Simulation summary

AlKSiO4 (I-4, No. 82) (-0.5% biaxial strain in the (001) plane) was studied in DFT-r2SCAN, where its hole conductivity effective mass (directional harmonic mean) equals 2.442 m0, its optical transition energy (median) equals 13.80 eV, its E_strained − E_unstrained equals 0.352 meV per atom and its average in-plane stress (σxx + σyy)/2 (tensile > 0) equals -0.520 GPa.

Within DFT-PBEsol, Al2GeS (I-42d) (at 6 GPa) is found to have a hole conductivity effective mass (directional harmonic mean) of 0.517 m0 and an optical transition energy (median) of 3.761 eV.

Within DFT-PBEsol, Mg7Se6Te (R3m) is found to have a hole conductivity effective mass (directional harmonic mean) of 0.489 m0.

C3H6N8 (P-1, No. 2) (at 3 GPa) was studied in DFT (LDA), where its hole conductivity effective mass (directional harmonic mean) equals 2.971 m0.

Within r2SCAN+D3(BJ), tetragonal TiCaO3 (I4/mcm, No. 140) (+1.5% uniaxial strain along [110]) (remark: doubtful) is found to have a hole conductivity effective mass (directional harmonic mean) of 1.974 m0.

hexagonal MoTe2 (+1.5% biaxial strain in the (11-20) plane) was studied in HISS (remark: doubtful), where its hole conductivity effective mass (directional harmonic mean) equals 1.114 m0.

ScHg2AgSe2S2 (P1, No. 1) was studied in DFT-PBEsol (remark: doubtful), where its hole conductivity effective mass (directional harmonic mean) equals 1.179 m0.

ScNaV2O7 (C2) was studied in PBEsol+U (remark: doubtful), where its hole conductivity effective mass (directional harmonic mean) equals 3.464 m0.

Within DFT-PBEsol, Pb4Cd2Se3S3 (P1, No. 1) (remark: doubtful) is found to have a hole conductivity effective mass (directional harmonic mean) of 0.274 m0.

Within DFT (LDA), PAt3 (R-3, No. 148) is found to have a hole conductivity effective mass (directional harmonic mean) of 0.645 m0.

Within mBEEF, Sr2CdH6 (P-3m1) (on the lattice of Sr2MgH6) is found to have a hole conductivity effective mass (directional harmonic mean) of 0.454 m0.

HgAg2SiSTe3 (Cm, No. 8) was studied in MVS, where its hole conductivity effective mass (directional harmonic mean) equals 0.351 m0.

Within DFT (LDA), AlGa2B2As5 (P1, No. 1) is found to have a hole conductivity effective mass (directional harmonic mean) of 0.183 m0.

Al3GaB2N6 (P3m1, No. 156) was studied in DFT-PBEsol, where its hole conductivity effective mass (directional harmonic mean) equals 0.825 m0.

Within DFT-PBEsol, Mg2HfZrN4 (P2/m) (-1% biaxial strain in the (001) plane) is found to have a hole conductivity effective mass (directional harmonic mean) of 0.469 m0, an E_strained − E_unstrained of 3.241 meV per atom and an average in-plane stress (σxx + σyy)/2 (tensile > 0) of -4.713 GPa.

Within r2SCAN+D3(BJ), C18H14O2S2 (P-1, No. 2) (at 1 GPa) is found to have a hole conductivity effective mass (directional harmonic mean) of 1.452 m0.